Computed values

1. F-terminated Si(100)-(2×1) (one F per dimer atom), etch step (*Si)2(*SiF)SiF + HF(g) → (*Si)(*SiF)SiF2 + *SiH (HF breaking the Si-Si back bond; biaxially strained by +2%), periodic slab with a lateral area of 1.23 nm²: r²SCAN+rVV10 ZPE correction to the activation energy from the adsorbed state -0.08 eV, zero-point energy correction to the TS energy with respect to the isolated reactants -0.02 eV, zero-point energy correction to the adsorption energy prior to reaction 0.05 eV, ΔZPE of reaction, from isolated reactants to product 0.02 eV